Crystal  Space group  Functional  Result
MgSi  Cmcm  r2SCAN  Si 3p projected DOS at the Fermi level (states/eV per Si atom) 0.33
UPuFeRu  F$\bar{4}$3m  r2SCAN  U 6d projected DOS at the Fermi level (states/eV per U atom) 0.31; U 5f projected DOS at the Fermi level (states/eV per U atom) 0.73; Pu 6d projected DOS at the Fermi level (states/eV per Pu atom) 0.27; Pu 5f projected DOS at the Fermi level (states/eV per Pu atom) 1.12; Fe 3d projected DOS at the Fermi level (states/eV per Fe atom) 0.46; Ru 4d projected DOS at the Fermi level (states/eV per Ru atom) 0.39
Mg$_{3}$Ag$_{3}$Ga$_{8}$  Immm  r2SCAN  Ag 4d projected DOS at the Fermi level (states/eV per Ag atom) 0.040; Ga 4s projected DOS at the Fermi level (states/eV per Ga atom) 0.052; Ga 4p projected DOS at the Fermi level (states/eV per Ga atom) 0.22
Ti$_{2}$CoNiPt$_{2}$Zn$_{2}$  P$\bar{4}$m2  r2SCAN  Ti 3d projected DOS at the Fermi level (states/eV per Ti atom) 0.77; Co 3d projected DOS at the Fermi level (states/eV per Co atom) 0.22; Ni 3d projected DOS at the Fermi level (states/eV per Ni atom) 0.77; Pt 5d projected DOS at the Fermi level (states/eV per Pt atom) 0.24; Zn 3d projected DOS at the Fermi level (states/eV per Zn atom) 0.008
Ba$_{9}$Nb$_{10}$O$_{30}$  P$\bar{1}$  r2SCAN  Ba 5d projected DOS at the Fermi level (states/eV per Ba atom) 0.042; Nb 4d projected DOS at the Fermi level (states/eV per Nb atom) 0.97; O 2p projected DOS at the Fermi level (states/eV per O atom) 0.049
TiPd5Al  P4/mmm  r2SCAN  Ti 3d projected DOS at the Fermi level (states/eV per Ti atom) 0.48; Pd 4d projected DOS at the Fermi level (states/eV per Pd atom) 0.057; Al 3p projected DOS at the Fermi level (states/eV per Al atom) 0.16
TiIr  Cmcm  r2SCAN  Ti 3d projected DOS at the Fermi level (states/eV per Ti atom) 0.94; Ir 5d projected DOS at the Fermi level (states/eV per Ir atom) 0.28
NdPtGa  Pnma  r2SCAN  Nd 5d projected DOS at the Fermi level (states/eV per Nd atom) 0.62; Pt 5d projected DOS at the Fermi level (states/eV per Pt atom) 0.20; Ga 4s projected DOS at the Fermi level (states/eV per Ga atom) 0.043; Ga 4p projected DOS at the Fermi level (states/eV per Ga atom) 0.58
RhSe$_{4}$  P2$_{1}$/c  r2SCAN+rVV10  Rh 4d projected DOS at the Fermi level (states/eV per Rh atom) 0.39; Se 4p projected DOS at the Fermi level (states/eV per Se atom) 0.50
Hf$_{2}$Ni$_{3}$  I4/mmm  r2SCAN  Hf 5d projected DOS at the Fermi level (states/eV per Hf atom) 0.48; Ni 3d projected DOS at the Fermi level (states/eV per Ni atom) 0.28
Pr$_{4}$C$_{2}$Cl$_{5}$  Immm  r2SCAN  Pr 5d projected DOS at the Fermi level (states/eV per Pr atom) 0.41; C 2p projected DOS at the Fermi level (states/eV per C atom) 0.052; Cl 3p projected DOS at the Fermi level (states/eV per Cl atom) 0.029
ZrNbAu$_{2}$Ge$_{4}$  P4mm  r2SCAN  Zr 4d projected DOS at the Fermi level (states/eV per Zr atom) 0.44; Nb 4d projected DOS at the Fermi level (states/eV per Nb atom) 0.54; Au 5d projected DOS at the Fermi level (states/eV per Au atom) 0.053; Ge 4s projected DOS at the Fermi level (states/eV per Ge atom) 0.023; Ge 4p projected DOS at the Fermi level (states/eV per Ge atom) 0.17
AgCrTaS$_{4}$  Imma  r2SCAN  Ag 4d projected DOS at the Fermi level (states/eV per Ag atom) 0.034; Cr 3d projected DOS at the Fermi level (states/eV per Cr atom) 0.46; Ta 5d projected DOS at the Fermi level (states/eV per Ta atom) 1.39; S 3p projected DOS at the Fermi level (states/eV per S atom) 0.099
Sc$_{2}$Cu$_{4}$Zn$_{3}$  C2/m  r2SCAN  Sc 3d projected DOS at the Fermi level (states/eV per Sc atom) 1.07; Cu 3d projected DOS at the Fermi level (states/eV per Cu atom) 0.11; Zn 3d projected DOS at the Fermi level (states/eV per Zn atom) 0.010
BaCu$_{3}$Rh$_{4}$O$_{12}$  Im$\bar{3}$  r2SCAN+U  Ba 5d projected DOS at the Fermi level (states/eV per Ba atom) 0.059; Cu 3d projected DOS at the Fermi level (states/eV per Cu atom) 0.051; Rh 4d projected DOS at the Fermi level (states/eV per Rh atom) 0.74; O 2p projected DOS at the Fermi level (states/eV per O atom) 0.27
Zr$_{5}$Co$_{2}$Ge  I4/mcm  r2SCAN  Zr 4d projected DOS at the Fermi level (states/eV per Zr atom) 1.05; Co 3d projected DOS at the Fermi level (states/eV per Co atom) 0.81; Ge 4s projected DOS at the Fermi level (states/eV per Ge atom) 0.016; Ge 4p projected DOS at the Fermi level (states/eV per Ge atom) 0.15